First-principles data

NbZr₃N₄ [No. 221] / PBEsol (remark: doubtful: it includes the strain energy of another functional's geometry) / mixing energy relative to ZrN and NbN in the Fm3̄m structure: 8.131 meV per atom
2H-tungsten ditelluride, two-dimensional crystal, 1 layer / r²SCAN+rVV10 / calculated E_g^dir: 1.211 eV
GeTi2O6 [C2], (001) surface, 11.9 Å film / PET-MAD-S 1.6 (machine-learned potential) / surface energy γ: 1.8 J m⁻²
HgCdMgS₃ [No. 156] / HSE06@PBE / calculated largest gap near E_F: 1.710 eV / calculated energy gap between occupied and unoccupied states: 1.710 eV
AuTh [No. 63], Zr atom occupying a Th lattice site (Zr(Th)), 1 in 12 / r2SCAN / mean density of states in a window of roughly ±0.4 eV centred on E_F: 0.940 states/eV per atom
WMo₃Si₈ (010) [No. 71], 11.8 Å film / PBE / mean density of states in a window of roughly ±0.2 eV centred on E_F: 0.399 states/eV per atom
YB6 [Pm-3m], neutral B interstitial, 28-atom cell, Y-rich / MACE-MPA-0 (machine-learned potential) / formation energy: 3.5 eV
SnHfSe₄ [No. 8] / PBE+D3(BJ) / cell volume per atom: 25 Å3/atom
SnPb₃ (0001) [No. 194], 8.5 Å film / PW91 / calculated band-gap energy: 0.0 eV
Sn₂Zr₂S₄TeSe₃, two-dimensional crystal / PBE (remark: doubtful) / vacuum work function: 5.8 eV
iron diarsenide (FeAs₂) [No. 58], Co atom occupying a Fe lattice site (Co(Fe)), 1 in 8 / PBEsol / energy of substitution: 0.0 eV
GaAl₅In₂As₅N₃ [No. 6] / PET-MAD-S 1.6 (machine-learned potential) / bulk modulus K: 90 GPa
ThCr2Si2-type Ni₂BaAs₂ (100), 8.2 Å film / PET-OMat-S (machine-learned potential) / surface energy γ: 0.5 J m⁻²
Co₂Hf [No. 227] / PBEsol / unit-cell parameter a: 6.773 Å; vs experiment: a = 6.918 Å (C15 Cu2Mg type)
Pt5HgP [P4/mmm], Au substituting for Pt (12-fold site), 1 in 20 / MACE-MPA-0 (machine-learned potential) / energy of substitution: 0.2 eV
PdLi₂O₂ (010) [No. 71], 7.6 Å film / HSE06@PBE / ionization potential: 5.5 eV
AlSc₂BP₄ [No. 8] / PET-OMat-S (machine-learned potential) / cell volume per atom: 19 Å3/atom
Hg₃Cd₂MgO₆ [No. 8] / SevenNet-l3i5 (machine-learned potential) / Voigt–Reuss–Hill shear modulus: 14.34 GPa / Hill Young's modulus E_H: 40.67 GPa / maximum zone-centre phonon frequency ω_max of the modelled cell: 478.6 1/cm / Poisson's ratio (Voigt–Reuss–Hill average): 0.418 / isotropic aggregate V_P: 3.622 km/s / polycrystalline transverse sound velocity: 1.360 km/s
NbVO₄ [No. 109] / r²SCAN+rVV10 (remark: doubtful: it includes the strain energy of another functional's geometry) / E_f: -2.9 eV atom⁻¹
MoCrTaC₃ [No. 156], under +1% of biaxial strain in the (0001) plane / PBE / unit-cell parameter a: 3.124 Å / c-axis length: 7.280 Å
Cu₃InO₂ (0001) [No. 166], 9.7 Å film / RPBE (remark: doubtful: it includes the strain energy of another functional's geometry) / surface energy γ: 0.1 J m⁻²
Hf₃Si₃N₈ [No. 44] / PET-OMat-S (machine-learned potential) / cell volume per atom: 11 Å3/atom
Ni₂HfSi₂ [No. 139], Sb atom occupying a Si lattice site (Sb(Si)), 1 in 10 / r²SCAN+rVV10 / mean density of states in a window of roughly ±0.4 eV centred on E_F: 0.467 states/eV per atom
Sn₄Pt (001) [No. 68], 6.5 Å film / PBE / average nearest-neighbor distance ⟨d_NN⟩: 2.681 Å / film thickness measured between the outermost atomic centers: 5.114 Å / smallest interatomic separation: 2.655 Å